First-principles data

At the r2SCAN+rVV10 on rev-vdW-DF2 geometries level, an ordered monolayer of the alkyne C6H10 (R-C≡CH → RCC* + ½ H2, R = butyl) on pristine Cu(100) (areal density 4.51 nm⁻², 2-molecule supercell) (remark: not checked against measurements) shows a ΔE_rxn per molecule (vs uncoated surface + gas, negative if favourable) of -1.65 eV and a work function of the bare surface of 4.65 eV.

According to r2SCAN on HSE06 geometries, a defect pair of a vacant Ga site and a Sn substitutional on In in InGaZnO4 (indium gallium zinc oxide) (space group P2/m) (Ga and Zn ordered in rows, charge -1, spin 1/2, on the In site with 6 O at a mean 2.19 Å, about C1 symmetry, nucleus: O with 2 Zn at 1.97 to 1.98 Å and 1 Ga at 2.14 Å, with the most spin) (remark: in a test radical the isotropic part was over 25% off the all-electron value) has an isotropic hyperfine parameter a for ¹⁷O of -93.5 MHz and an anisotropic ¹⁷O hyperfine coupling constant b (A∥ = a + 2b) of -114 MHz.

According to HSE06-D3(BJ)//r2SCAN+rVV10, the reaction Zr* + 4 F* + 3 HI(g) → Zr vacancy + ZrFI3(g) + 3 HF(g) at a top Zr atom (originally bonded to already come out onto the surface, 6.4 Å from its site, and has 6 F) on fluorinated monoclinic ZrO2(-111) surface at a F coverage of 18.0 nm⁻² (restructured surface, 1.33 nm² supercell) (remark: r2SCAN+rVV10 missed its lab check on which materials etch; the surface has many rebuilt forms, and lower ones may exist; the surface is metastable, as it has a lower form) has a ΔE_overall per atom removed of 3.08 eV.

At the r²SCAN level, Al on Ge's site next to interstitial H in rutile GeO2 (space group P42/mnm) (in its lowest form at each charge) (remark: not checked against measurements) shows an algebraically smallest eigenvalue of P_ij, the elastic dipole tensor, in the 0 charge state (positive if the crystal expands) of -0.7 eV, a middle principal value of the elastic dipole tensor P_ij at q = 0 (positive = expands the crystal) of 1.4 eV and a largest principal value of the elastic dipole tensor in charge state 0 (positive for lattice expansion) of 7.3 eV.

At the ωB97X-D3(BJ) level, gaseous RuMe4 (name: tetramethylruthenium) shows a distance from the ruthenium centre to a ligand carbon atom of 1.986 Å, a min ∠C-Ru-C of 109 degrees and a largest carbon–ruthenium–carbon bond angle of 110 degrees.

According to harmonic transition-state theory on optB88-vdW//rev-vdW-DF2, the reaction MoO2Br2* → MoOBr2* + O* on Mo(110) precovered with 10.7 O per nm² (1.12 nm² cell) (remark: the same calculation in rev-vdW-DF2 missed its lab check on clean surfaces' barriers; the layer has a lower arrangement that the search missed; the saddle has no imaginary mode on a rigid slab; the layer rearranges into a higher form than its reference, and a lower one may exist; an earlier saddle may be higher; may be too fast, as any rise to the separated fragments isn't counted) has a log₁₀ of the reaction probability per gas-surface collision at 300 °C, without blocking by the layer of 0.0.

According to r2SCAN-D4//ωB97X-D3(BJ), the gas-phase dissociative electron attachment e⁻ + ScMe3 → ScMe2⁻ + CH3 (remark: not checked against measurements) has a 0 K thermochemical threshold energy of 1.94 eV.

At the HSE06 + Boltzmann transport with a constant mean free path level, CsCl-type LuPd (space group Pm-3m) (structure optimized with r2SCAN) (remark: not checked against measurements) shows a transverse orbital magnetoresistance Δρ/ρ at Bλ = 100 T nm (averaged over three axes) of 0.52 %, a transverse orbital magnetoresistance Δρ/ρ at Bλ = 1000 T nm (averaged over three axes) of 14 %, an orbital Δρ_∥/ρ_0 averaged over three axes at Bℓ = 100 T·nm of 0.43 % and an orbital Δρ_∥/ρ_0 averaged over three axes at Bℓ = 1000 T·nm of 9.6 %.

At the r2SCAN+rVV10 on rev-vdW-DF2 geometries level, an ordered monolayer of the amine C8H19N (R-NH2 → RNH2*, R = octyl) on clean monoclinic ZrO2(-111) (areal density 4.51 nm⁻², 2-molecule supercell) (remark: not checked against measurements) shows a ΔE_rxn per molecule (vs uncoated surface + gas, negative if favourable) of -1.66 eV.

According to r²SCAN, an O vacancy near the interface of amorphous Al2O3 on amorphous InGaZnO4 (0.2 Å into the amorphous InGaZnO4 from interface 1, total charge +2, reaction: H in the O vacancy + H on a nearby anion → the vacancy + H2) (remark: one path at one site in one model; not checked against measurements) has a forward reaction barrier of 1.46 eV, a reverse barrier of 0.67 eV and a reaction energy of 0.78 eV.

According to ωB97M-V//r2SCAN+rVV10, the reaction GeH2(g) + H* → GeH3* (insertion in a surface bond) at a surface Si atom at a step's edge on Si(001)-(2×1)-H surface with SB steps (unrebonded) (surface cell area 4.73 nm²) (remark: not checked against measurements) has an E_ads of the unreacted molecule (negative = bound) of -0.76 eV and a product energy referenced to the separated reactants of -1.89 eV.

According to dielectric-dependent range-separated hybrid r2SCAN, K_ad on free-standing ML GaS (remark: such values missed their lab check) has an E(0/+1) - E_VBM of 3.32 eV, an E_CBM - E(0/+1) of 0.97 eV, a CTL (+1/0) w.r.t. vacuum of -4.02 eV, an E(-1/0) - E_VBM of 3.48 eV, an E_CBM - E(-1/0) of 0.81 eV and a CTL (0/-1) w.r.t. vacuum of -3.85 eV.

At the PBEsol ΔSCF on r2SCAN+rVV10 geometries level, wurtzite (B4) ZnO with a bare (10-10) surface shows a bulk-like O 1s binding energy at about 5 Å depth (vacuum-level reference, calibrated using one measured line) of 535.62 eV.

At the optB88-vdW//rev-vdW-DF2 level, AlCl adsorbed on Ir(111) (1.03 nm² surface supercell) (remark: not checked against measurements; lies above a mixture of thinner and denser layers in rev-vdW-DF2) shows a mean adsorption energy per adsorbate at 2.9 per nm² (negative values mean binding) of -3.55 eV, a mean adsorption energy per adsorbate at 3.9 per nm² (negative values mean binding) of -3.54 eV, a mean adsorption energy per adsorbate at 4.8 per nm² (negative values mean binding) of -3.54 eV and a mean adsorption energy per adsorbate at 6.8 per nm² (negative values mean binding) of -3.60 eV.

At the GGA-PBEsol level, the (32-53) twin interface in WC with the WC-type structure (remark: not checked against measurements) shows a γ_GB of 4.001 J/m2.

At the a collision-limit estimate on PBE0-D3(BJ) with Lindemann falloff level, the gas-phase reaction BH2OC(CH3)(CHC(CH3)(O)) → BHOC(CH3)(CHC(CH3)(O)) + H (remark: not checked against measurements) shows a log10 of the upper limit to the rate constant in s⁻¹ at 300 °C in 100 Pa of N2 of -4.6.